Computed values

- amorphous In-Zn-O with In:Zn = 5:1, In atom (bonded to 6 O; to 5 O without the defect; 3.43 Å from the defect) at interstitial H (charge -1; as H on metal; nearest metals In at 1.9 Å, In at 2.0 Å, In at 2.7 Å, In at 2.9 Å and In at 3.4 Å): r²SCAN (remark: not checked against measurements; a learned potential made the glass; usually not the lowest form at this charge; includes a lasting rearrangement of the glass; without the cell's charged background, about 0.2 eV higher per unit of positive charge; with the core hole its sign may differ) In 1s binding energy shift without final-state effects, relative to the In average in the defect-free film -0.18 eV, initial-state chemical shift of the In 1s XPS binding energy from the same atom's defect-free value -0.20 eV
- InGaZnO4 in the amorphous state, In atom (with a share of the trapped electrons; neighbours O at 2.18, 2.18, 2.27 and 2.27 Å; H at 2.28 Å; nearest metal Zn at 2.86 Å; 1.87 Å from the defect) at an O vacancy holding one H (charge -1; as H on metal; the missing O was bonded to 1 In, 1 Ga and 1 Zn; nearest metals In at 1.9 Å, Ga at 2.1 Å, Zn at 2.1 Å, Ga at 2.8 Å and Ga at 3.2 Å): r²SCAN (remark: not checked against measurements; a learned potential made the glass; it may ionize in a larger cell; metals trap two of the electrons, and in HSE06 such forms are almost never as stable as charge +1; without the cell's charged background, about 0.2 eV higher per unit of positive charge; with the core hole its sign may differ) In 1s binding energy shift without final-state effects, relative to the In average in the defect-free film -0.14 eV, initial-state chemical shift of the In 1s XPS binding energy from the same atom's defect-free value 0.07 eV
- amorphous oxide with a metal composition of In:Ga:Zn = 2:1:2, In atom (bonded to 6 O; to 5 O without the defect; 4.00 Å from the defect) at interstitial H (charge -1; as H on metal; nearest metals Zn at 1.6 Å, Ga at 1.8 Å, In at 3.0 Å, Zn at 3.5 Å and In at 3.5 Å): r²SCAN (remark: not checked against measurements; a learned potential made the glass; usually not the lowest form at this charge; includes a lasting rearrangement of the glass; without the cell's charged background, about 0.2 eV higher per unit of positive charge; with the core hole its sign may differ) In 1s binding energy shift without final-state effects, relative to the In average in the defect-free film -0.25 eV, initial-state chemical shift of the In 1s XPS binding energy from the same atom's defect-free value -0.34 eV
- In2O3 in the amorphous state, In atom (bonded to 5 O; 2.75 Å from the defect) at interstitial H (charge +1; as a hydroxyl; nearest metals In at 2.7 Å, In at 2.8 Å, In at 3.1 Å, In at 3.2 Å and In at 3.2 Å): r²SCAN (remark: not checked against measurements; a learned potential made the glass; includes a lasting rearrangement of the glass; without the cell's charged background, about 0.2 eV higher per unit of positive charge; with the core hole its sign may differ) In 1s binding energy shift without final-state effects, relative to the In average in the defect-free film 0.07 eV, initial-state chemical shift of the In 1s XPS binding energy from the same atom's defect-free value 0.03 eV
- amorphous oxide with a metal composition of In:Ga:Zn = 3:2:1, In atom (bonded to 6 O; 3.69 Å from the defect) at an O vacancy holding two H (charge +2; as one H on metal and a hydroxyl; the missing O was bonded to 2 In and 1 Zn; nearest metals In at 1.9 Å, Zn at 2.3 Å, In at 2.6 Å, Ga at 2.9 Å and Ga at 3.3 Å): r²SCAN (remark: not checked against measurements; a learned potential made the glass; without the cell's charged background, about 0.2 eV higher per unit of positive charge; with the core hole its sign may differ) In 1s binding energy shift without final-state effects, relative to the In average in the defect-free film 0.20 eV, initial-state chemical shift of the In 1s XPS binding energy from the same atom's defect-free value -0.05 eV
- amorphous oxide with a metal composition of In:Ga:Zn = 3:1:1, In atom (bonded to 5 O; 2.57 Å from the defect) at an O vacancy holding one H (charge -1; as H on metal; the missing O was bonded to 3 In and 1 Ga; nearest metals Ga at 1.7 Å, In at 2.4 Å, In at 2.6 Å, In at 2.9 Å and In at 3.4 Å): r²SCAN (remark: not checked against measurements; a learned potential made the glass; it may ionize in a larger cell; metals trap two of the electrons, and in HSE06 such forms are almost never as stable as charge +1; includes a lasting rearrangement of the glass; without the cell's charged background, about 0.2 eV higher per unit of positive charge; with the core hole its sign may differ) In 1s binding energy shift without final-state effects, relative to the In average in the defect-free film 0.49 eV, initial-state chemical shift of the In 1s XPS binding energy from the same atom's defect-free value -0.01 eV
- amorphous oxide with a metal composition of In:Ga:Zn = 1:1:2, In atom (bonded to 5 O; 2.49 Å from the defect) at interstitial H (charge +1; as a hydroxyl; nearest metals In at 2.5 Å, Zn at 2.5 Å, In at 2.7 Å, In at 2.7 Å and Zn at 2.7 Å): r²SCAN (remark: not checked against measurements; a learned potential made the glass; without the cell's charged background, about 0.2 eV higher per unit of positive charge; with the core hole its sign may differ) In 1s binding energy shift without final-state effects, relative to the In average in the defect-free film 0.18 eV, initial-state chemical shift of the In 1s XPS binding energy from the same atom's defect-free value 0.31 eV
- amorphous oxide with a metal composition of In:Ga:Zn = 4:2:3, In atom (bonded to 6 O; 3.21 Å from the defect) at interstitial H (charge -1; as H on metal; nearest metals Zn at 1.7 Å, In at 2.0 Å, Zn at 2.4 Å, Ga at 3.2 Å and In at 3.2 Å): r²SCAN (remark: not checked against measurements; a learned potential made the glass; usually not the lowest form at this charge; without the cell's charged background, about 0.2 eV higher per unit of positive charge; with the core hole its sign may differ) In 1s binding energy shift without final-state effects, relative to the In average in the defect-free film -0.11 eV, initial-state chemical shift of the In 1s XPS binding energy from the same atom's defect-free value -0.25 eV
- amorphous oxide with a metal composition of In:Ga:Zn = 2:3:1, In atom (bonded to 6 O; 2.57 Å from the defect) at interstitial H (charge -1; as a hydroxyl; nearest metals Zn at 2.4 Å, In at 2.5 Å, In at 2.5 Å, In at 2.6 Å and In at 2.9 Å): r²SCAN (remark: not checked against measurements; a learned potential made the glass; metals trap two of the electrons, and in HSE06 such forms are almost never as stable as charge +1; includes a lasting rearrangement of the glass; without the cell's charged background, about 0.2 eV higher per unit of positive charge; with the core hole its sign may differ) In 1s binding energy shift without final-state effects, relative to the In average in the defect-free film 0.06 eV, initial-state chemical shift of the In 1s XPS binding energy from the same atom's defect-free value 0.17 eV
- amorphous oxide with a metal composition of In:Ga:Zn = 2:1:1, In atom (bonded to 5 O; to 6 O without the defect; 2.39 Å from the defect) at an O vacancy (charge 0; the missing O was bonded to 4 In; nearest metals In at 1.7 Å, In at 1.9 Å, In at 2.4 Å, In at 2.7 Å and In at 3.6 Å): r²SCAN (remark: not checked against measurements; a learned potential made the glass; with the core hole its sign may differ) In 1s binding energy shift without final-state effects, relative to the In average in the defect-free film 0.70 eV, initial-state chemical shift of the In 1s XPS binding energy from the same atom's defect-free value 0.42 eV
- amorphous In-Ga-O with In:Ga = 1:1, In atom (bonded to 5 O; to 6 O without the defect; 3.97 Å from the defect) at an O vacancy (charge +2; the missing O was bonded to 1 In and 3 Ga; nearest metals In at 2.0 Å, Ga at 2.3 Å, Ga at 2.5 Å, Ga at 2.6 Å and Ga at 2.9 Å): r²SCAN (remark: not checked against measurements; a learned potential made the glass; without the cell's charged background, about 0.2 eV higher per unit of positive charge; with the core hole its sign may differ) In 1s binding energy shift without final-state effects, relative to the In average in the defect-free film 0.39 eV, initial-state chemical shift of the In 1s XPS binding energy from the same atom's defect-free value 0.08 eV
- amorphous oxide with a metal composition of In:Ga:Zn = 4:1:1, In atom (bonded to 5 O; 3.80 Å from the defect) at an O vacancy (charge +2; the missing O was bonded to 3 In and 1 Ga; nearest metals In at 2.2 Å, In at 2.3 Å, In at 2.4 Å, Ga at 2.4 Å and In at 3.1 Å): r²SCAN (remark: not checked against measurements; a learned potential made the glass; without the cell's charged background, about 0.2 eV higher per unit of positive charge; with the core hole its sign may differ) In 1s binding energy shift without final-state effects, relative to the In average in the defect-free film 0.18 eV, initial-state chemical shift of the In 1s XPS binding energy from the same atom's defect-free value 0.23 eV
- amorphous oxide with a metal composition of In:Ga:Zn = 10:1:1, In atom (neighbours O at 2.06, 2.15, 2.20 and 2.23 Å; H at 1.93 Å; nearest metal Zn at 2.95 Å; 1.87 Å from the defect) at an O vacancy holding two H (charge +2; as one H on metal and a hydroxyl; the missing O was bonded to 3 In and 1 Zn; nearest metals In at 1.9 Å, In at 2.3 Å, Zn at 2.6 Å, In at 2.8 Å and In at 3.4 Å): r²SCAN (remark: not checked against measurements; a learned potential made the glass; without the cell's charged background, about 0.2 eV higher per unit of positive charge; with the core hole its sign may differ) In 1s binding energy shift without final-state effects, relative to the In average in the defect-free film 0.37 eV, initial-state chemical shift of the In 1s XPS binding energy from the same atom's defect-free value 0.44 eV
- amorphous In-Zn-O with In:Zn = 2:1, In atom (with a share of the trapped electrons; neighbours O at 2.19, 2.20, 2.30, 2.32 and 2.32 Å; nearest metal In at 3.04 Å; 2.42 Å from the defect) at interstitial H (charge -1; as a hydroxyl; nearest metals In at 2.3 Å, Zn at 2.3 Å, In at 2.4 Å, In at 2.5 Å and In at 2.9 Å): r²SCAN (remark: not checked against measurements; a learned potential made the glass; it may ionize in a larger cell; metals trap two of the electrons, and in HSE06 such forms are almost never as stable as charge +1; includes a lasting rearrangement of the glass; without the cell's charged background, about 0.2 eV higher per unit of positive charge; with the core hole its sign may differ) In 1s binding energy shift without final-state effects, relative to the In average in the defect-free film 0.39 eV, initial-state chemical shift of the In 1s XPS binding energy from the same atom's defect-free value 0.79 eV
- amorphous In-Ga-Zn oxide (In:Ga:Zn = 5:1:3), In atom (bonded to 5 O; 3.01 Å from the defect) at interstitial H (charge -1; as a hydroxyl; nearest metals Ga at 2.4 Å, In at 2.4 Å, In at 2.7 Å, Ga at 2.9 Å and In at 2.9 Å): r²SCAN (remark: not checked against measurements; a learned potential made the glass; the structure isn't a minimum in HSE06; metals trap two of the electrons, and in HSE06 such forms are almost never as stable as charge +1; includes a lasting rearrangement of the glass; without the cell's charged background, about 0.2 eV higher per unit of positive charge; with the core hole its sign may differ) In 1s binding energy shift without final-state effects, relative to the In average in the defect-free film 0.15 eV, initial-state chemical shift of the In 1s XPS binding energy from the same atom's defect-free value 0.09 eV
- amorphous oxide with a metal composition of In:Ga:Zn = 5:1:6, In atom (bonded to 6 O; 2.62 Å from the defect) at interstitial H (charge -1; as H on metal; nearest metals Zn at 1.7 Å, In at 2.0 Å, In at 2.6 Å, Zn at 3.0 Å and Ga at 3.1 Å): r²SCAN (remark: not checked against measurements; a learned potential made the glass; usually not the lowest form at this charge; without the cell's charged background, about 0.2 eV higher per unit of positive charge; with the core hole its sign may differ) In 1s binding energy shift without final-state effects, relative to the In average in the defect-free film 0.27 eV, initial-state chemical shift of the In 1s XPS binding energy from the same atom's defect-free value 0.29 eV
- amorphous oxide with a metal composition of In:Ga:Zn = 1:1:4, In atom (bonded to 5 O; to 6 O without the defect; 2.60 Å from the defect) at an O vacancy holding two H (charge +2; as one H on metal and a hydroxyl; the missing O was bonded to 1 In and 3 Zn; nearest metals Zn at 1.9 Å, Zn at 2.0 Å, Zn at 2.4 Å, In at 2.6 Å and Ga at 3.1 Å): r²SCAN (remark: not checked against measurements; a learned potential made the glass; without the cell's charged background, about 0.2 eV higher per unit of positive charge; with the core hole its sign may differ) In 1s binding energy shift without final-state effects, relative to the In average in the defect-free film 0.15 eV, initial-state chemical shift of the In 1s XPS binding energy from the same atom's defect-free value 0.59 eV
- amorphous In-Ga-Zn oxide (In:Ga:Zn = 3:1:2), In atom (bonded to 6 O; 3.74 Å from the defect) at an O vacancy (charge 0; the missing O was bonded to 1 In, 2 Ga and 1 Zn; nearest metals In at 1.7 Å, Ga at 2.0 Å, Zn at 2.1 Å, Ga at 2.2 Å and In at 3.7 Å): r²SCAN (remark: not checked against measurements; a learned potential made the glass; it may ionize in a larger cell; with the core hole its sign may differ) In 1s binding energy shift without final-state effects, relative to the In average in the defect-free film -0.28 eV, initial-state chemical shift of the In 1s XPS binding energy from the same atom's defect-free value -0.03 eV
- amorphous In-Zn oxide (In:Zn = 1:1), In atom (neighbours O at 2.07, 2.09, 2.10 and 2.23 Å; H at 1.95 Å; nearest metal In at 3.11 Å; 1.95 Å from the defect) at interstitial H (charge -1; as H on metal; nearest metals In at 2.0 Å, In at 2.0 Å, Zn at 2.8 Å, In at 2.9 Å and In at 3.8 Å): r²SCAN (remark: not checked against measurements; a learned potential made the glass; usually not the lowest form at this charge; without the cell's charged background, about 0.2 eV higher per unit of positive charge; with the core hole its sign may differ) In 1s binding energy shift without final-state effects, relative to the In average in the defect-free film 0.07 eV, initial-state chemical shift of the In 1s XPS binding energy from the same atom's defect-free value -0.17 eV
- amorphous In-Zn-O with In:Zn = 1:2, In atom (with a share of the trapped electrons; neighbours O at 2.14, 2.19, 2.31 and 2.33 Å; nearest metal Zn at 2.87 Å; 5.55 Å from the defect) at interstitial H (charge -1; as a hydroxyl; nearest metals Zn at 2.4 Å, Zn at 2.5 Å, In at 2.6 Å, In at 2.6 Å and In at 2.8 Å): r²SCAN (remark: not checked against measurements; a learned potential made the glass; it may ionize in a larger cell; metals trap two of the electrons, and in HSE06 such forms are almost never as stable as charge +1; includes a lasting rearrangement of the glass; without the cell's charged background, about 0.2 eV higher per unit of positive charge; with the core hole its sign may differ) In 1s binding energy shift without final-state effects, relative to the In average in the defect-free film 0.23 eV, initial-state chemical shift of the In 1s XPS binding energy from the same atom's defect-free value 0.11 eV
- amorphous In-Ga-O with In:Ga = 1:5, In atom (bonded to 5 O; 3.37 Å from the defect) at an O vacancy holding one H (charge -1; as H on metal; the missing O was bonded to 3 Ga; nearest metals Ga at 2.1 Å, Ga at 2.2 Å, Ga at 2.3 Å, Ga at 3.1 Å and Ga at 3.7 Å): r²SCAN (remark: not checked against measurements; a learned potential made the glass; metals trap two of the electrons, and in HSE06 such forms are almost never as stable as charge +1; includes a lasting rearrangement of the glass; without the cell's charged background, about 0.2 eV higher per unit of positive charge; with the core hole its sign may differ) In 1s binding energy shift without final-state effects, relative to the In average in the defect-free film 0.48 eV, initial-state chemical shift of the In 1s XPS binding energy from the same atom's defect-free value 0.24 eV
- amorphous oxide with a metal composition of In:Ga:Zn = 1:2:1, In atom (bonded to 5 O; 3.94 Å from the defect) at an O vacancy (charge 0; the missing O was bonded to 1 In, 2 Ga and 1 Zn; nearest metals Ga at 1.6 Å, In at 1.7 Å, Ga at 2.5 Å, Zn at 2.6 Å and In at 3.8 Å): r²SCAN (remark: not checked against measurements; a learned potential made the glass; with the core hole its sign may differ) In 1s binding energy shift without final-state effects, relative to the In average in the defect-free film 0.04 eV, initial-state chemical shift of the In 1s XPS binding energy from the same atom's defect-free value 0.10 eV
- amorphous oxide with a metal composition of In:Ga:Zn = 2:2:1, In atom (bonded to 6 O; 2.60 Å from the defect) at interstitial H (charge +1; as a hydroxyl; nearest metals In at 2.6 Å, Ga at 2.6 Å, In at 2.7 Å, Ga at 2.7 Å and Ga at 3.0 Å): r²SCAN (remark: not checked against measurements; a learned potential made the glass; without the cell's charged background, about 0.2 eV higher per unit of positive charge; with the core hole its sign may differ) In 1s binding energy shift without final-state effects, relative to the In average in the defect-free film 0.30 eV, initial-state chemical shift of the In 1s XPS binding energy from the same atom's defect-free value 0.41 eV
- amorphous In-Ga-O with In:Ga = 1:2, In atom (bonded to 5 O; 3.89 Å from the defect) at an O vacancy holding one H (charge -1; as H on metal; the missing O was bonded to 4 In; nearest metals In at 2.0 Å, In at 2.1 Å, In at 2.2 Å, In at 2.8 Å and Ga at 3.3 Å): r²SCAN (remark: not checked against measurements; a learned potential made the glass; metals trap two of the electrons, and in HSE06 such forms are almost never as stable as charge +1; without the cell's charged background, about 0.2 eV higher per unit of positive charge; with the core hole its sign may differ) In 1s binding energy shift without final-state effects, relative to the In average in the defect-free film -0.17 eV, initial-state chemical shift of the In 1s XPS binding energy from the same atom's defect-free value -0.16 eV